We ran r2SCAN molecular dynamics on the magnesium recoil atom in MgO (magnesium oxide) (Fm-3m, No. 225) (primary knock-on atom with 6 bonds to oxygen, 0 K simulation cell of 184 atoms, launched roughly 3° off [100] and 3° from head-on toward a bonded neighbor, launch line passing 0.1 Å from the oxygen atom 2.1 Å ahead) and found that its greatest distance of the primary recoil atom from its original site for an initial kinetic energy of 11.9 eV is 0.93 angstrom, its greatest distance of the primary recoil atom from its original site for an initial kinetic energy of 20.6 eV is 1.09 angstrom, its greatest distance of the primary recoil atom from its original site for an initial kinetic energy of 29.7 eV is 1.22 angstrom, its greatest distance of the primary recoil atom from its original site for an initial kinetic energy of 42.8 eV is 1.38 angstrom, its greatest distance of the primary recoil atom from its original site for an initial kinetic energy of 51.4 eV is 1.47 angstrom and its greatest distance of the primary recoil atom from its original site for an initial kinetic energy of 61.6 eV is 1.57 angstrom. We ran r2SCAN molecular dynamics on the hafnium recoil atom in HfO2 (hafnium oxide) (monoclinic baddeleyite structure, axes a < b < c, β = 99°, bonded to 7 O, 192-atom cell at 0 K, kicked along [1 0.27 -0.19], 39° from pointing at a bonded neighbour, on a line that passes 0.9 Å from the O atom 4.3 Å ahead) and found that its greatest distance of the primary recoil atom from its original site for an initial kinetic energy of 35.7 eV is 3.17 angstrom. We ran r2SCAN molecular dynamics on the silicon recoil atom in Si (silicon) (Fd-3m, No. 227) (primary knock-on atom with 4 bonds to silicon, 0 K simulation cell of 144 atoms, launched roughly 3° off [311] and 32° from head-on toward a bonded neighbor, launch line passing 1.2 Å from the silicon atom 2.0 Å ahead) and found that its greatest distance of the primary recoil atom from its original site for an initial kinetic energy of 20.6 eV is 3.90 angstrom, its greatest distance of the primary recoil atom from its original site for an initial kinetic energy of 22.6 eV is 4.82 angstrom and its greatest distance of the primary recoil atom from its original site for an initial kinetic energy of 24.8 eV is 6.02 angstrom. We ran r2SCAN molecular dynamics on the aluminum recoil atom in Al2O3 (alumina) (corundum structure, PKA coordinated by 6 O, 190-atom supercell, T = 0 K, recoil direction about 3° from [10-10] and 37° from the direction to a bonded neighbor, impact parameter 0.6 Å with the Al atom 2.7 Å ahead) and found that its greatest distance of the primary recoil atom from its original site for an initial kinetic energy of 42.8 eV is 1.88 angstrom, its greatest distance of the primary recoil atom from its original site for an initial kinetic energy of 51.4 eV is 2.03 angstrom, its greatest distance of the primary recoil atom from its original site for an initial kinetic energy of 61.6 eV is 2.18 angstrom, its greatest distance of the primary recoil atom from its original site for an initial kinetic energy of 74 eV is 2.37 angstrom, its greatest distance of the primary recoil atom from its original site for an initial kinetic energy of 81 eV is 2.51 angstrom and its greatest distance of the primary recoil atom from its original site for an initial kinetic energy of 88.7 eV is 3.03 angstrom. We ran r2SCAN molecular dynamics on the arsenic recoil atom in GaAs (gallium arsenide) (F-43m, No. 216) (T = 0 K, N = 144 atoms, CN = 4 (Ga), PKA direction [-0.08 -1 -0.75], 33° off the PKA→Ga bond vector, impact parameter b = 0.6 Å to As 4.0 Å ahead) and found that its greatest distance of the primary recoil atom from its original site for an initial kinetic energy of 22.6 eV is 5.32 angstrom and its greatest distance of the primary recoil atom from its original site for an initial kinetic energy of 24.8 eV is 5.74 angstrom. We ran r2SCAN molecular dynamics on the silicon recoil atom in SiGe (F-43m, No. 216) (PKA bonded to 4 Ge, 144-atom supercell, T = 0 K, recoil about 3° off [110] and 38° from the direction to a bonded neighbor, impact parameter 0.2 Å with the Si atom 3.9 Å ahead) and found that its greatest distance of the primary recoil atom from its original site for an initial kinetic energy of 6.91 eV is 2.22 angstrom, its greatest distance of the primary recoil atom from its original site for an initial kinetic energy of 8.29 eV is 2.52 angstrom, its greatest distance of the primary recoil atom from its original site for an initial kinetic energy of 9.95 eV is 2.84 angstrom, its greatest distance of the primary recoil atom from its original site for an initial kinetic energy of 11.9 eV is 3.27 angstrom, its greatest distance of the primary recoil atom from its original site for an initial kinetic energy of 14.3 eV is 5.09 angstrom and its greatest distance of the primary recoil atom from its original site for an initial kinetic energy of 17.2 eV is 5.41 angstrom. We ran r2SCAN molecular dynamics on the silicon recoil atom in Si3N4 (silicon nitride) (β-Si3N4 type, site 4-fold coordinated by N, 182-atom simulation cell at 0 K, initial velocity ≈3° from antiparallel to one atom-to-neighbor bond vector, 68° from head-on with a bonded atom and 87° from the c-axis, N lying 4.8 Å along the initial line of flight and 1.4 Å off it) and found that its greatest distance of the primary recoil atom from its original site for an initial kinetic energy of 11.9 eV is 2.06 angstrom, its greatest distance of the primary recoil atom from its original site for an initial kinetic energy of 14.3 eV is 2.30 angstrom, its greatest distance of the primary recoil atom from its original site for an initial kinetic energy of 17.2 eV is 2.64 angstrom, its greatest distance of the primary recoil atom from its original site for an initial kinetic energy of 20.6 eV is 3.22 angstrom, its greatest distance of the primary recoil atom from its original site for an initial kinetic energy of 24.8 eV is 3.80 angstrom and its greatest distance of the primary recoil atom from its original site for an initial kinetic energy of 29.7 eV is 4.17 angstrom. We ran r2SCAN molecular dynamics on the aluminum recoil atom in AlN (aluminum nitride) (P63mc, No. 186) (wurtzite structure, bonded to 4 N, 192-atom cell at 0 K, kicked along [0.78 0.11 -0.89 -1], 52° from pointing at a bonded neighbour, on a line that passes 1.0 Å from the Al atom 4.2 Å ahead) and found that its greatest distance of the primary recoil atom from its original site for an initial kinetic energy of 11.9 eV is 1.69 angstrom, its greatest distance of the primary recoil atom from its original site for an initial kinetic energy of 14.3 eV is 2.06 angstrom, its greatest distance of the primary recoil atom from its original site for an initial kinetic energy of 17.2 eV is 2.47 angstrom, its greatest distance of the primary recoil atom from its original site for an initial kinetic energy of 20.6 eV is 2.78 angstrom, its greatest distance of the primary recoil atom from its original site for an initial kinetic energy of 24.8 eV is 3.02 angstrom and its greatest distance of the primary recoil atom from its original site for an initial kinetic energy of 29.7 eV is 3.22 angstrom.